Computed values

| Compound | Symmetry | Case | Method | Result | experimental value |
|---|---|---|---|---|---|
| Co7Ti4Si6 | #229 | neutral vacancy on the Si sublattice (VSi), 34-atom cell | HSE06 | density of states N(E) averaged over approximately E_F ± 0.4 eV 0.309 states/eV per atom | - |
| CaFeCoC2 | I-4m2 | - | TM | density of states N(E) averaged over approximately E_F ± 0.4 eV 0.421 states/eV per atom | - |
| Te4As3PS2 | Cm | - | r2SCAN+D3(BJ) | formation enthalpy 0.0 eV/atom | - |
| Cu2HoSi2 | #139 | - | HSE06 | density of states N(E) averaged over approximately E_F ± 0.4 eV 0.186 states/eV per atom; degree of spin polarisation around E_F 0.34 %; maximum local spin moment 4.037 μB | ordered moment = 8.2 μB (for Ho) |